alpha-CaF₂ was studied in r2SCAN, where its rms atomic displacement of calcium per Cartesian direction at 0 K equals 0.046 Å and its rms atomic displacement of fluorine per Cartesian direction at 0 K equals 0.061 Å.